Simulation summary

compound & symmetry & method & formation energy [eV per atom] & experiment \\
\hline
Cu₃PSe₂S₂ & Pmn2₁, orthorhombic & HSE06 & -0.32 & - \\
Ruddlesden-Popper Ba2SnO4 & I4/mmm & r²SCAN & -2.61 & - \\
Hg₇Cd₈RuTe₈S₈ & P1, triclinic & r2SCAN+rVV10 & -0.35 & - \\
Sr₁₁Cd₆Sb₁₂ & C2/m, monoclinic & r²SCAN & -0.99 & - \\
Mg₂₄Zn₄Ni₃SnO₃₂ & I4/mmm, tetragonal & r2SCAN+U & -2.59 & - \\
Ti2SbTe2 & R-3m & r2SCAN+D4 & -0.68 & - \\
Ga₄SnSb₂Te & I4̄2m, tetragonal & HSE06+D3 & -0.17 & - \\
MnCoSi₂ & P2₁, monoclinic & r²SCAN & -0.36 & - \\
Al₂CTe & I4̄2d, tetragonal & r2SCAN+rVV10 & -0.26 & - \\
In₂Ga₃As₃S₃ & Pmm2, orthorhombic & HSE06 & -0.54 & - \\
KMoO(PO₄)Cl & P4/nmm, tetragonal & r2SCAN+U & -2.25 & - \\
Sr2Zn3 & Immm & r²SCAN & -0.24 & - \\
BiAs3Te6 & R3m & HSE06+D3 & -0.04 & - \\
ThRu & Cmcm, orthorhombic & r²SCAN & -0.54 & formation enthalpy = -121.8 kJ/mol (orthorhombic, 298 K) \\
Ca3NBr3 & P21/m & r²SCAN & -1.90 & - \\
Y₄As₃ & I4̄3d, cubic & r2SCAN+D4 & -1.47 & - \\